1. C16H10ZnN4S4 (space group #5), +2% (010) biaxial strain: DFT (LDA) hole effective mass (harmonic mean over directions) 4.388 m_e
2. Be2Zn3S5 (space group #160), using the Be2Zn3Se5 cell parameters: mTASK hole effective mass (harmonic mean over directions) 0.610 m_e
3. hafnium tetrachloride (space group #13): SCAN (remark: doubtful) hole effective mass (harmonic mean over directions) 1.726 m_e
4. ZrSnS2Se2 (space group #156), -1.2% (0001) biaxial strain: DFT (LDA) hole effective mass (harmonic mean over directions) 0.285 m_e
5. Ca4Bi2O (space group #139), +1.5% uniaxial strain parallel to [100]: WC hole effective mass (harmonic mean over directions) 0.170 m_e, E_strain 1.626 meV/atom, σ_uniaxial (tensile > 0) 1.325 GPa
6. CsPb2F5 (space group #139): r²SCAN+rVV10 hole effective mass (harmonic mean over directions) 0.911 m_e, Voigt–Reuss–Hill shear modulus 15.03 GPa, Hill Young's modulus EH 39.97 GPa, single-crystal elastic constant C11 104.6 GPa, single-crystal elastic constant C12 47.34 GPa
7. CaNa2Se2 (space group #164): DFT-r2SCAN hole effective mass (harmonic mean over directions) 1.195 m_e
8. Zn3InBiSe6 (space group #146): DFT-HSE06 (remark: doubtful) hole effective mass (harmonic mean over directions) 0.702 m_e
9. Rb4F3Br (space group #47): DFT (LDA) (remark: doubtful) hole effective mass (harmonic mean over directions) 1.631 m_e
10. Pb2Zn2S3Te (space group #38), using the Pb2Cd2S3Te cell parameters: DFT-PBEsol hole effective mass (harmonic mean over directions) 0.645 m_e
11. krypton (space group #194): rVV10 hole effective mass (harmonic mean over directions) 1.771 m_e
12. PbIn2SnO6 (space group #148): TM (remark: doubtful) hole effective mass (harmonic mean over directions) 1.435 m_e
13. Cd4SnO5 (space group #79): vdW-DF-cx hole effective mass (harmonic mean over directions) 1.281 m_e
14. Ba2SrTi3O9 (space group #38), -3% (010) biaxial strain: DFT-r2SCAN hole effective mass (harmonic mean over directions) 1.181 m_e
15. Na2SnBr4 (space group #65): DFT-PBEsol (remark: doubtful) hole effective mass (harmonic mean over directions) 1.321 m_e
16. Na2InGaTe4 (space group #121): DFT-PBEsol hole effective mass (harmonic mean over directions) 0.891 m_e, single-crystal elastic constant C11 30.22 GPa, single-crystal elastic constant C12 27.84 GPa, single-crystal elastic constant C13 18.88 GPa, single-crystal elastic constant C33 42.39 GPa